Calculated properties

According to r²SCAN, a Zn atom (neighbours O at 1.90, 1.94, 2.02, 2.30 and 2.39 Å; nearest metal In at 2.80 Å; 2.41 Å from the defect) at an O vacancy (charge +2; the missing O was bonded to 1 In, 1 Ga and 1 Zn; nearest metals In at 2.4 Å, Zn at 2.4 Å, Ga at 3.2 Å, Ga at 3.3 Å and In at 3.4 Å) in amorphous multicomponent oxide with In, Ga and Zn cations in a mole ratio of 1:3:2 (remark: such values missed their lab check; a learned potential made the glass; includes a lasting rearrangement of the glass) has a quadrupole coupling C_Q of ⁶⁷Zn of 43.1 MHz and a field-gradient asymmetry η of 0.67.
According to r²SCAN, a Zn atom (bonded to 3 O; 3.31 Å from the defect) at an O vacancy (charge +2; the missing O was bonded to 1 In and 1 Ga; nearest metals In at 2.4 Å, Ga at 2.5 Å, In at 3.0 Å, Ga at 3.3 Å and Zn at 3.3 Å) in InGaZnO₄ in a low-density amorphous state at 4.75 g/cm³ (remark: such values missed their lab check; a learned potential made the glass; includes a lasting rearrangement of the glass) has a quadrupole coupling C_Q of ⁶⁷Zn of 48.2 MHz and a field-gradient asymmetry η of 0.37.
According to r²SCAN, a Zn atom (bonded to 5 O; to 4 O without the defect; 3.64 Å from the defect) at an O vacancy holding one H (charge +1; as H on metal; the missing O was bonded to 2 In and 2 Zn; nearest metals Zn at 1.8 Å, In at 2.2 Å, In at 2.4 Å, Zn at 2.6 Å and Zn at 3.0 Å) in indium zinc oxide (amorphous, 1 In per 3 Zn) (remark: such values missed their lab check; a learned potential made the glass) has a quadrupole coupling C_Q of ⁶⁷Zn of -18.4 MHz and a field-gradient asymmetry η of 0.36.
At the LAK on r²SCAN geometries level, a Zn atom (bonded to 4 O; to 3 O without the defect; 3.88 Å from the defect) at an O vacancy holding one H (charge -1; as H on metal; the missing O was bonded to 2 In and 2 Zn; nearest metals Zn at 1.8 Å, Zn at 1.9 Å, In at 2.1 Å, In at 2.5 Å and Zn at 3.6 Å) in amorphous In-Ga-Zn oxide (In:Ga:Zn = 4:2:3) (remark: such values missed their lab check; a learned potential made the glass; it may ionize in a larger cell; metals trap two of the electrons, and in HSE06 such forms are almost never as stable as charge +1) shows a quadrupole coupling C_Q of ⁶⁷Zn of 21.2 MHz.
At the HSE06 on r²SCAN geometries level, a Zn atom (bonded to 4 O; 3.13 Å from the defect) at an O vacancy (charge +2; the missing O was bonded to 2 In and 2 Zn; nearest metals Zn at 1.7 Å, In at 2.6 Å, Ga at 3.0 Å, Zn at 3.1 Å and Zn at 3.2 Å) in amorphous multicomponent oxide with In, Ga and Zn cations in a mole ratio of 1:1:2 (remark: such values missed their lab check; a learned potential made the glass; includes a lasting rearrangement of the glass) shows a quadrupole coupling C_Q of ⁶⁷Zn of 23.4 MHz.
At the LAK on r²SCAN geometries level, a Zn atom (bonded to 5 O at 2.00 to 2.21 Å) in amorphous multicomponent oxide with In, Ga and Zn cations in a mole ratio of 2:1:1 (pristine, quenched model 6) (remark: such values missed their lab check; a learned potential made the glass; the sign means little, as η is near 1) shows a quadrupole coupling C_Q of ⁶⁷Zn of -17.4 MHz.
According to r²SCAN, a Zn atom (bonded to 4 O; 2.57 Å from the defect) at interstitial H (charge +1; as a hydroxyl; nearest metals Ga at 2.3 Å, Zn at 2.6 Å, Ga at 2.7 Å, Zn at 2.9 Å and Zn at 3.1 Å) in gallium zinc oxide (amorphous, 1 Ga per 5 Zn) (remark: such values missed their lab check; a learned potential made the glass) has a quadrupole coupling C_Q of ⁶⁷Zn of 19.4 MHz and a field-gradient asymmetry η of 0.85.
At the r²SCAN level, a Zn atom (bonded to 4 O at 1.95 to 2.00 Å) (the higher in coupling of 2 such) in amorphous In-Ga-Zn oxide (In:Ga:Zn = 5:1:6) (defect-free, quenched sample 1) (remark: such values missed their lab check; a learned potential made the glass) shows a quadrupole coupling C_Q of ⁶⁷Zn of 12.4 MHz and a field-gradient asymmetry η of 0.67.
According to r²SCAN, a Zn atom (bonded to 4 O; 2.47 Å from the defect) at interstitial H (charge -1; as a hydroxyl; nearest metals Zn at 2.5 Å, In at 2.5 Å, Zn at 2.6 Å, Zn at 2.6 Å and In at 2.7 Å) in amorphous In-Ga-Zn oxide (In:Ga:Zn = 1:1:4) (remark: such values missed their lab check; a learned potential made the glass; it may ionize in a larger cell; metals trap two of the electrons, and in HSE06 such forms are almost never as stable as charge +1; includes a lasting rearrangement of the glass) has a quadrupole coupling C_Q of ⁶⁷Zn of 36.7 MHz and a field-gradient asymmetry η of 0.26.
According to HSE06 on r²SCAN geometries, a Zn atom (bonded to 4 O; 3.21 Å from the defect) at an O vacancy (charge 0; the missing O was bonded to 1 In and 2 Zn; nearest metals Zn at 1.6 Å, Zn at 1.7 Å, In at 1.9 Å, Zn at 3.0 Å and Zn at 3.0 Å) in amorphous multicomponent oxide with In, Ga and Zn cations in a mole ratio of 1:3:6 (remark: such values missed their lab check; a learned potential made the glass; the sign means little, as η is near 1) has a quadrupole coupling C_Q of ⁶⁷Zn of -20.7 MHz.
At the r²SCAN level, a Zn atom (bonded to 4 O; 3.74 Å from the defect) at interstitial H (charge +1; as a hydroxyl; nearest metals Zn at 2.3 Å, In at 2.6 Å, In at 2.7 Å, In at 2.8 Å and In at 2.9 Å) in amorphous multicomponent oxide with In, Ga and Zn cations in a mole ratio of 5:1:3 (remark: such values missed their lab check; a learned potential made the glass; the sign means little, as η is near 1) shows a quadrupole coupling C_Q of ⁶⁷Zn of -23.8 MHz and a field-gradient asymmetry η of 1.
At the r²SCAN level, a Zn atom (bonded to 4 O; to 5 O without the defect; 2.61 Å from the defect) at an O vacancy (charge 0; the missing O was bonded to 2 In and 2 Zn; nearest metals In at 1.7 Å, Zn at 2.1 Å, In at 2.2 Å, Zn at 2.6 Å and Ga at 3.2 Å) in amorphous multicomponent oxide with In, Ga and Zn cations in a mole ratio of 3:1:1 (remark: such values missed their lab check; a learned potential made the glass) shows a quadrupole coupling C_Q of ⁶⁷Zn of 14.7 MHz and a field-gradient asymmetry η of 0.61.